First-principles data

At the PBEsol on HSE06 geometries level, Mn_{Ga}–Zn_{Ga} in GaN (charge -1, spin 2, about Cs symmetry, nucleus: Ga with 4 N at 1.93 to 1.95 Å, 3.21 Å from the atom with the most spin, mean of 2 alike) (remark: the isotropic part lacks core polarization) shows an isotropic hf interaction constant a of ⁶⁹Ga of 18.9 MHz and a Ga-69 dipolar hyperfine constant A_dip (A∥ = A_iso + 2A_dip) of 0.89 MHz. According to r2SCAN on HSE06 geometries, Mg_{Ga}–V_{P} in GaP (charge -3, spin 1/2, about Cs symmetry, nucleus: Ga with 3 P at 2.42 to 2.51 Å and 1 Mg at 2.95 Å, with the most spin, mean of 2 alike) (remark: the isotropic part lacks core polarization; in a test radical the isotropic part was over 25% off the all-electron value) has an isotropic hf interaction constant a of ⁶⁹Ga of 1799 MHz and a Ga-69 dipolar hyperfine constant A_dip (A∥ = A_iso + 2A_dip) of 32.4 MHz. At the DD-PBE0 on HSE06 geometries level, Be_{Ga}–F_{O} in beta-Ga2O3 (charge +1, spin 1/2, on the Ga site with 4 O at a mean 1.84 Å and the O site with 3 Ga at a mean 1.91 Å, about C1 symmetry, nucleus: Ga with 4 O at 1.81 to 1.93 Å, 1.93 Å from the atom with the most spin) (remark: the isotropic part lacks core polarization) shows an isotropic hf interaction constant a of ⁶⁹Ga of -67.6 MHz and a Ga-69 dipolar hyperfine constant A_dip (A∥ = A_iso + 2A_dip) of -1.26 MHz. According to HSE06 hybrid DFT, B_{Ga}–Ga_{As} in GaAs (charge +1, spin 1/2, about Cs symmetry, nucleus: Ga with 3 As at 2.44 to 2.47 Å and 1 Ga at 2.57 Å, 2.57 Å from the atom with the most spin, mean of 2 alike) (remark: probably depends on the cell's size; the isotropic part lacks core polarization) has an isotropic hf interaction constant a of ⁶⁹Ga of 266 MHz and a Ga-69 dipolar hyperfine constant A_dip (A∥ = A_iso + 2A_dip) of 43.1 MHz.